Computed values

adsorbate-free rutile-type TiO2(110), ordered monolayer of the phosphonic acid C11H25O3P (R-PO(OH)2 → RPO3H* + H*, R = undecyl, H* on a surface anion), 2.61 molecules per nm², 1 per cell
functional: BEEF-vdW on rev-vdW-DF2 geometries
remark: not checked against measurements; sensitive to the slab's thickness
grafting energy per molecule from the vapour onto the ungrafted surface (favourable when negative): -2.60 eV

Pt(CH2CHCH2)2 + CH3CH2OH → Pt(CH2CHCH2)(CH3CH2O) + CH3CHCH2 (gas-phase protonolysis)
functional: r2SCAN-D4//ωB97X-D3(BJ)
remark: the same calculation in ωB97M-V missed its lab check on activation energies; the saddle lies below the separated products
H(TS) − H(separated reactants) at 298 K on the singlet (S = 0) surface: 34.9 kJ mol⁻¹

4H-silicon carbide, C on the Si site adjacent to C on the Si site, 4H polytype, charge +2, on the Si site with 4 C at 1.88 to 1.89 Å
functional: r2SCAN
Bader partial charge q on one carbon atom lying 2.9 Å from the defect center: -1.79 e
Bader partial charge q on one carbon atom lying 3.4 Å from the defect center: -1.86 e
Bader partial charge q on one silicon atom lying 3.8 Å from the defect center: 2.70 e
Bader partial charge q on one silicon atom lying 3.9 Å from the defect center: 2.69 e
Si Bader charge averaged over 2 atoms located 4.1 Å from the center of the defect: 2.71 e
Bader partial charge q on one silicon atom lying 4.4 Å from the defect center: 2.70 e

fully oxygen-covered TiN(111), with the O adatoms extending the N sublattice and a third of them carrying H, C atom (in C8H27HfN4; bonded to 3 H and N; one of 8 alike) of reacted Hf(NMe2)4 (turned into C8H27HfN4 (with H3 from the slab, on O)), coverage 0.62 per nm²
functional: PBEsol ΔSCF on r2SCAN+rVV10 geometries
remark: not checked against measurements; an idealized termination; other products may be lower; the hole is probably overscreened in this small cell
core-level C 1s binding-energy shift (relative to C bonded to 3 H and N in gaseous Hf(NMe2)4, a mean over 8 such atoms, after adding the adsorbate-free surface's work function): -0.20 eV

hafnium diboride (space group P6/mmm), (0001) facet, AlB2-type structure, 17.4 Å slab, relaxed in the 1×1 cell, cut between atomic planes 1.74 Å apart, with B outermost on one side and Hf on the other, on the side cut with B outermost, for the Hf atom 1.62 Å below the outermost atom
functional: r2SCAN
remark: r2SCAN probably overstates the clean faces' magnetism
outward relaxation relative to the bulk-terminated position: 0.04 Å
in-plane displacement from the bulk position: 0.00 Å
net Bader charge: 1.72 e
minimum Hf-B distance: 2.427 Å
on-site magnetic moment m: 0.00 μ_B

baddeleyite-type hafnium oxide, substitutional Y impurity at the Hf site adjacent to a substitutional Lu impurity at the Hf site, charge -1, spin 1/2, about C1 symmetry, nucleus: Hf with 7 O at 2.04 to 2.26 Å, 3.91 Å from the atom with the most spin
functional: r2SCAN on HSE06 geometries
remark: this charge is never the stable one
local spin population from Voronoi analysis: -0.001 electrons

reaction W(C6H6)2* → W(cyclo[CCHCHCHCHCH])(C6H6)* + H* on W(110)
functional: optB88-vdW//rev-vdW-DF2
remark: this method puts whole depositions too far uphill; an adsorbate's ring lies on the surface, and has nearly left its metal
ΔE of reaction with adsorbates at infinite separation: -4.54 eV

the reaction SiH3CH3* → SiH2CH3* + H* on Ni/Si-terminated NiSi(111) precovered with 2.6 Si per nm², 1.16 nm² cell
functional: rev-vdW-DF2
remark: this method missed its lab check on clean surfaces' barriers
activation energy from the adsorbed reactant: 0.30 eV
reverse barrier referenced to the products adsorbed separately: 1.05 eV
apparent activation energy relative to the gas-phase reactant: -0.02 eV
change in transition-state energy from the clean surface, with both energies relative to the gas: 0.18 eV

Ni2Si (space group Pnma), Sn migration by the vacancy mechanism, on Ni's site, paired with a vacancy of Ni, axes b < a < c, rich limits set by the pure elements or spontaneous vacancies, ignoring other compounds
functional: r2SCAN
remark: this method missed its lab check; an upper bound; diffusion in real samples may be far faster
diffusion activation energy at the equilibrium vacancy concentration under Ni-rich conditions: 2.05 eV
diffusion activation energy at the equilibrium vacancy concentration under Si-rich conditions: 1.26 eV

gas-phase reaction SiH2(NEt2)2 + HF → SiH2F(NEt2) + HNEt2
functional: CCSD(T)//PBE0-D3(BJ)
remark: not checked against measurements; the reactants first form a complex; the barrier from the reactants' complex may be much higher
enthalpy of activation at 298 K (one step, relative to separated reactants): 5.0 kJ mol⁻¹

carbon (space group Fd-3m), S substitutional adjacent to a B substitutional, charge -1
functional: r2SCAN
remark: such values missed their lab check; one k-point can split like atoms by about 0.3 eV
defect-induced change in the 1s binding energy of one carbon atom 2.7 Å from the center of the defect (initial-state model, relative to the perfect crystal): -0.87 eV
average change in carbon 1s binding energy from its perfect-crystal value for 2 atoms 2.8 Å from the defect center (initial-state approximation): -1.01 eV
defect-induced change in the 1s binding energy of one carbon atom 3.1 Å from the center of the defect (initial-state model, relative to the perfect crystal): -0.87 eV
mean C 1s BE shift vs. defect-free bulk in the initial-state approximation (2 atoms 3.2 Å from the defect centre, lower-valued of 2 groups at this distance): -0.74 eV
initial-state C 1s core-level binding energy shift relative to the pristine crystal, averaged over 2 atoms at 3.2 Å from the defect center (higher value of 2 inequivalent site types at that distance): -0.67 eV

gallium nitride, substitutional Nb impurity at the Ga site, charge +1, 1 unpaired electron, no free-carrier scattering, 1e20 defects/cm³, averaged over directions
functional: HSE06 (partly with r2SCAN force constants) + T-matrix and Boltzmann transport
remark: the same calculation in r2SCAN missed its lab check on dopants that give free carriers; the defect's scattering is probably a little low; leaves out scattering by the defect's spin or reorientation; from a small supercell, whose images affect the defect strongly
κ_lat at room temperature with boundary scattering (L = 20 nm): 17.4 W/mK
κ_lat at room temperature with boundary scattering (L = 100 nm): 38.4 W/mK
κ_lat at room temperature with boundary scattering (L = 1000 nm): 66.4 W/mK

interfacial carbon interstitial in coincidence-matched CoSi2(111)/3C-SiC(111) with Si termination on both slabs, one solute atom per 1.10 nm², matched at 9:13 surface cells, rotated by 13.9°, SiC strained by 1.5% and 1.5%
functional: PBEsol
remark: not checked against measurements; an idealized interface, with no sites tried inside the SiC; it's nearly two separate defects in one place
segregation energy from its most stable form, which pushes one Co off its site into an interstice, in bulk CoSi2 (negative if bound) (most stable site): -1.68 eV

amorphous Si2N2O with 1.7 NH2, 3.4 OH and 3.4 NH per nm², etch step (*N)(*O)2Si(NH2) + HCl(g) → (*N)(*O)SiCl(NH2) + *OH (HCl breaking the Si-O back bond), at the Si that starts bonded to O at 1.63, O at 1.64, N at 1.71 and N at 1.72 Å, whose 1.63 Å bond breaks, 1.18 nm² cell
functional: r2SCAN+rVV10
remark: one patch of a glass that a learned potential made; one site of one small amorphous model; the saddle covers only a later part of the step; the surface is metastable, as it has a lower form
Si-Cl distance at the transition state (a bond that the reaction forms): 2.34 Å
O-H distance at the transition state (a bond that the reaction forms): 0.97 Å
scissile Cl–H bond length in the transition structure: 2.43 Å
scissile Si–O bond length in the transition structure: 1.95 Å

SiO2(101) (α-cristobalite, 4.9 single silanols/nm²), band of the symmetric C-H stretch of CH2 bonded to C and Mo (one mode per cell) at the reacting site after the step O-MoCl4* + AlEt3 → O-MoEtCl3* + AlEt2Cl (earlier: MoCl5 binds at O-H and loses Cl as HCl), 1.6 nm² cell
functional: PBEsol
remark: another conformer than in r2SCAN+rVV10; the product may have lower forms
d_avg of the bonds involved in the stretching mode: 1.105 Å

a-HfO2/1L-MoS2 heterostructure, Cl on S's site with added H (charge +1; spin moment 1 μB; 0.6 Å into the monolayer MoS2 from the interface; nearest its centre are Cl at 1.4 Å, H at 1.4 Å and O at 1.9 Å) in a stack
functional: PBEsol on HSE06+D3(BJ) geometries
remark: atoms' shifts narrowly missed their lab check; one small model of the interface
defect-induced initial-state O 1s CLS of a single atom at 1.9 Å from the centre of the defect: 1.68 eV
defect-induced initial-state S 2p CLS of a single atom at 2.2 Å from the centre of the defect: 0.35 eV
defect-induced initial-state S 2p CLS of a single atom at 2.7 Å from the centre of the defect: 0.20 eV
defect-induced initial-state Mo 3d CLS of a single atom at 2.8 Å from the centre of the defect: 0.27 eV
defect-induced initial-state Hf 4f CLS of a single atom at 3.1 Å from the centre of the defect: 0.53 eV
defect-induced initial-state Mo 3d CLS of a single atom at 3.2 Å from the centre of the defect: 0.26 eV

amorphous In-Zn oxide (In:Zn = 5:1), In atom (bonded to 5 O; 2.81 Å from the defect) at an O vacancy with one H 3.7 Å away (charge -1; as H on metal; the missing O was bonded to 3 In; the metals nearest to the vacant site are In at 1.9 Å, In at 2.0 Å, In at 2.4 Å, In at 2.7 Å and Zn at 4.0 Å)
functional: r2SCAN
remark: such values missed their lab check, which had only other elements; a learned potential made the glass; the structure isn't a minimum in HSE06; it may ionize in a larger cell; metals trap two of the electrons, and in HSE06 such forms are almost never as stable as charge +1
indium-115 quadrupolar coupling C_Q: 240 MHz
quadrupolar asymmetry: 0.55

the reaction Al(Me-amd)Cl* → Al(Me-amd)* + Cl* on Al-terminated NiAl(100), Me-amd: N,N'-dimethylacetamidinate
functional: r2SCAN+rVV10//rev-vdW-DF2
remark: the same calculation in rev-vdW-DF2 missed its lab check
activation energy from the adsorbed reactant: 0.93 eV

OH/Si(111) at 1 ML coverage (one OH on every topmost Si), etch step (*Si)3Si(OH) + HF(g) + HF(g) → (*Si)2SiF(OH) + *SiH + HF(g) (HF breaking the Si-Si back bond, with a second HF as the proton's relay), 1.15 nm² cell
functional: rev-vdW-DF2//r2SCAN+rVV10
remark: not checked against measurements
total adsorption energy of the two co-adsorbed reactants (negative for exothermic adsorption): -1.61 eV
energy of reaction for infinitely separated reactants and products: -0.52 eV
rxn energy (sep. reactants → sep. products, best site found): -0.71 eV
ΔE (separated reactants → adsorbed products): -0.98 eV

single adsorbed titanium atom on (110)-oriented molybdenum strained 3% in biaxial tension
functional: r2SCAN+rVV10
remark: not checked against measurements
hopping diffusion barrier E_hop along the lowest-barrier direction: 0.366 eV

oxygen vacancy near the a-La2O3/a-SiO2 interface, 1.5 Å into the amorphous La2O3 from interface 2, at a site bonded to 4 La
functional: HSE06
remark: one site in one model
net magnetic moment (spin only) in charge state 0: 0.00 μ_B
R_min(La-La) across the vacancy (charge 0): 3.92 Å
Hirshfeld spin moment of the La atom carrying the most spin, charge state 0: -0.16 μ_B

hexagonal lanthanum oxide (space group P-3m1), substitutional Zr impurity at the La site, charge 0, spin 1/2, about Cs symmetry, nucleus: La with 7 O at 2.34 to 2.77 Å, 6.4 Å from the atom with the most spin, mean of 2 alike
functional: r2SCAN on HSE06 geometries
remark: hardly checked against measurements for such a metal; this charge is never the stable one; the isotropic part lacks core polarization
isotropic hyperfine constant a_iso of ¹³⁹La: 11.9 MHz
b(¹³⁹La) (A∥ = a_iso + 2b): -0.28 MHz

splitting of the Si–H bond of the silicon-mimicking cluster Si(SiH3)2F-H by a water molecule with NH3 assisting in aqueous media, 3 further explicit waters, etchant at 1 mol/L, associative path
functional: ωB97M-V/C-PCM//B3LYP-D4
remark: this method missed its lab check
Gibbs energy change ΔG for forming the prereaction complex from the separated reactants at 25 °C: 22.1 kJ mol⁻¹
Gibbs free energy of the first transition state (Si-O bond formation and H transfer) relative to the separated reactants at 25 °C: 28.8 kJ mol⁻¹
G_rel of the intermediate (adduct, 25 °C, separated reactants as reference): 20.2 kJ mol⁻¹
Gibbs free energy of TS2 (Si–H bond cleavage with H transfer) relative to the separated reactants at 25 °C: 57.8 kJ mol⁻¹
relative Gibbs energy of the post-reaction complex (25 °C, separated reactants as zero): -61.3 kJ mol⁻¹

polar orthorhombic (Pca21) HfO2 with La on 6.25% of the cation sites and Ta on 6.25% of the cation sites, (001) film at 0% biaxial strain, one quasi-random Hf28La2Ta2O64 cell, uniform polarization reversal through the tetragonal structure
functional: r2SCAN+rVV10
remark: the tetragonal structure is distorted
volume per cation at the transition state: 33.84 Å^3
calculated band gap (at the transition state): 4.30 eV